a regular C-C bond with added Cl near the interface of SiO2 on the polar faces of 4H-SiC (model 4), 1.1 Å into the 4H-SiC from interface 1, the Si face, (0001), of 4H-SiC against SiO2 / HISS (remark: one site in one model; the defect moves or rebonds away from this site; the passivant doesn't stay bonded at the defect; not checked against measurements) / Cl binding energy at fixed charge state q = +1 (free-atom reference, positive = bound): 2.21 eV / E_bind relative to an isolated Cl atom (Fermi energy at the 4H-SiC VBM, positive for exothermic binding): 0.98 eV
O vacancy with added Cl near the amorphous La2O3/amorphous SiO2 interface, 0.5 Å into the amorphous La2O3 from interface 1 / r²SCAN (remark: one site in one model; not checked against measurements) / Cl binding energy at fixed charge state q = +1 (free-atom reference, positive = bound): 4.05 eV / dissociation energy for release of a free Cl atom, E_F at midgap of a-La2O3: 3.77 eV
(V_O + Cl) near the interface of polar-oriented GaN with overlying SiO2, 0.7 Å into the amorphous SiO2 from interface 1, the Ga face, (0001), of GaN against SiO2 / HSE (remark: one site in one model; includes a wider rearrangement of the stack; not checked against measurements) / Cl binding energy at fixed charge state q = -1 (free-atom reference, positive = bound): 3.79 eV / BE w.r.t. free Cl atom (positive = bound, E_F at GaN CB edge): 3.64 eV